PBEsol gives Sr2HfRuO6 (C2/m) (-1% biaxial strain in the (100) plane) a length of lattice vector a of 9.753 Å, a b-axis length of 5.570 Å, a cell length c of 5.616 Å, a density of 7.323 g/cm³, an average nearest-neighbor distance of 2.083 Å and a smallest first-neighbour distance of oxygen of 1.956 Å.

PBE predicts that tetragonal Fe2NNiO (I4mm, #107) has a length of lattice vector a of 2.794 Å, a cell length c of 13.11 Å, a density of 6.505 g/cm³, an average nearest-neighbor distance of 1.939 Å, a smallest first-neighbour distance of iron of 1.981 Å and a d_max from Fe to its first coordination shell of 2.101 Å.

r²SCAN+rVV10 gives Zn3GeO4 (R3m) (+1.5% biaxial strain in the (0001) plane) a length of lattice vector a of 3.340 Å, a cell length c of 30.51 Å, a density of 5.625 g/cm³, an average nearest-neighbor distance of 1.973 Å, a smallest first-neighbour distance of germanium of 1.955 Å and a d_max from Ge to its first coordination shell of 1.986 Å.

PBE predicts that IrCo5 (Amm2) (+2% biaxial strain in the (100) plane) has a length of lattice vector a of 4.042 Å, a b-axis length of 2.628 Å, a cell length c of 13.42 Å, a density of 11.34 g/cm³, an average nearest-neighbor distance of 2.509 Å and a smallest first-neighbour distance of cobalt of 2.492 Å.

LDA gives Zr10SiAsSb6 (P-31m) (+1% uniaxial strain along [0001]) a length of lattice vector a of 8.496 Å, a cell length c of 5.833 Å, a density of 7.952 g/cm³, an average nearest-neighbor distance of 2.800 Å, a smallest first-neighbour distance of zirconium of 2.655 Å and a d_max from Zr to its first coordination shell of 3.141 Å.

PBE predicts that monoclinic ordered Ta0.5Nb0.5C (Cm, #8) (-4.5% uniaxial strain parallel to [100]) has a length of lattice vector a of 10.04 Å, a b-axis length of 3.220 Å, a cell length c of 8.928 Å, a density of 11.23 g/cm³, an average nearest-neighbor distance of 2.217 Å and a smallest first-neighbour distance of carbon of 2.210 Å.

PBEsol gives WGeSi2O8 (C2/m) (-0.5% uniaxial strain along [010]) a length of lattice vector a of 8.732 Å, a b-axis length of 5.788 Å, a cell length c of 4.365 Å, a density of 6.636 g/cm³, an average nearest-neighbor distance of 1.824 Å and a smallest first-neighbour distance of tungsten of 1.966 Å.

PBE gives monoclinic NiPtSi4Zr2 (Pm, #6) (under biaxial strain of +1% in the (001) plane) a length of lattice vector a of 5.360 Å, a b-axis length of 4.015 Å, a cell length c of 5.730 Å, a density of 7.388 g/cm³, an average nearest-neighbor distance of 2.533 Å and a smallest first-neighbour distance of nickel of 2.410 Å.